Computed values

monoclinic Pt(SO4)2 (P2_1/c, monoclinic) by DFT-HSE06 -> theoretical layer band gap 0.90 eV
Ba2Nd2Cu2Ti2O11 (P4/mmm), (112) surface, ending in Cu over O (out of TiO2), half a plane of Ba2O2, 2 O, TiO (out of TiO2) and Nd2O, from the bulk band edges by DFT-r2SCAN (remark: 4f levels left out) -> ionization energy 4.66 eV
LN-type ZnTiO3, titanium on the zinc site by r²SCAN with HSE06 band edges (remark: further charges may be stable) -> transition level above valence band (+2/+1) 3.50 eV, transition level below conduction band (+2/+1) 1.07 eV
monoclinic SrV3O8(001) surface (C2/m, monoclinic), top layer a half layer of Sr, then O, from the bulk band edges by r²SCAN+U -> electron affinity 3.58 eV
Bi4Te0.75Se2.25 (R-3m), random alloy by r²SCAN+rVV10 -> volume 31.8 Å³/atom
monoclinic InCrO4F(20-1) surface (C2/m, monoclinic), top layer O, then F, from the bulk band edges by DFT-r2SCAN -> electron affinity 5.71 eV
Na3SbSe3 (P213), neutral Na vacancy, site 4a at 0.08 0.08 0.08, Na-rich by r²SCAN+rVV10 -> unrelaxed formation energy 3.13 eV
natrotantite (Na2Ta4O11), (01-12) surface plane, top layer 0.5 Na (out of NaO), then O, 2 O, Ta, O, Ta, O, Ta, 2 O, O, NaO and TaO and, on the other side, top layer Na0.5O (out of NaO), then TaO by DFT-r2SCAN -> mean surface energy 1.11 J/m², filled surface states above valence top 0.44 eV, mean tensile surface stress averaged over directions 0.7 N/m
monoclinic CaZrCl6 (C2/m, monoclinic) by DFT-HSE06 -> theoretical layer band gap 4.72 eV
cubic SrB6(100) surface (Pm-3m, cubic), top layer Sr, then B and, on the other side, top layer B, then 4 B by DFT-r2SCAN -> mean surface energy 2.39 J/m², mean tensile surface stress averaged over directions -1.3 N/m
GaAl2As3 (Cc), interstitial H by r²SCAN with HSE06 band edges -> transition level above valence band (+1/-1) 0.91 eV, transition level below conduction band (+1/-1) 1.17 eV
monoclinic HfZrO4 (Pc, monoclinic), vacancy-tungsten pair (V_Hf–W_Hf), an ordered alloy by DFT-HSE06 (remark: some electrons of W_Hf–v_Hf(-7) may be the host's own; W_Hf–v_Hf(-7) may not be converged; W_Hf–v_Hf can rearrange into a lower defect; a level of W_Hf–v_Hf may be missing) -> net spin moment (charge -7) 1 μB
cubic ZrZn(111) surface (Pm-3m, cubic), top layer Zr, then Zn by DFT-r2SCAN -> work function 2.93 eV
tetragonal Hf2Pt2InSb(101) surface (I-42d, tetragonal), top layer HfSb, then Pt, from the bulk band edges by DFT-HSE06 -> electron affinity 3.18 eV
triclinic Pb4Zr3TiO12 (P1, triclinic), lead on the zirconium site, site 1a at 0.64 0.69 0.88 by r²SCAN with HSE06 band edges -> transition level above valence band (0/-2) 2.14 eV, transition level below conduction band (0/-2) 1.83 eV
monoclinic Sb2Te3 (C2/m, monoclinic), substitutional dysprosium impurity at the antimony site, site 4i at 0.24 0 0.68 by r²SCAN+rVV10 with HSE06 band edges (remark: 4f levels left out) -> transition level above valence band (+2/0) 0.00 eV, transition level below conduction band (+2/0) 0.52 eV